r2SCAN run on CoSi (cobalt monosilicide) (P2_13, no. 198), self-supporting film (orientation (110), thickness 0.62 nm), slab of 12 atomic layers with two silicon-terminated surfaces, each cleaved 0.58 Å above the subsurface Co/Si layer (remark: magnetic here, unlike the bulk, perhaps spuriously; functionals differ widely on its moments) finished: largest atomic magnetic moment = 1.06 μB, lowest atomic magnetic moment (negative if opposed to the largest) = -0.02 μB, net sum of the atomic magnetic moments (per 16-atom cell) = 4.44 μB
PBEsol run on Co (cobalt) (Fm-3m, no. 225), free-standing [110] NW (diameter 0.46 nm), 4 atoms in one repeat length finished: largest atomic magnetic moment = 1.83 μB, lowest atomic magnetic moment (negative if opposed to the largest) = 1.80 μB, net sum of the atomic magnetic moments (per 4-atom cell) = 7.26 μB
r2SCAN run on Ru (ruthenium metal) (P6_3/mmc, no. 194), self-supporting film (orientation (10-10), thickness 1.88 nm), 16-atomic-layer slab, Ru-terminated on both sides with an unrelaxed first interlayer spacing of 0.78 Å (remark: magnetic here, unlike the bulk, perhaps spuriously; functionals differ widely on its moments) finished: largest atomic magnetic moment = 0.44 μB, lowest atomic magnetic moment (negative if opposed to the largest) = -0.02 μB, net sum of the atomic magnetic moments (per 16-atom cell) = 1.00 μB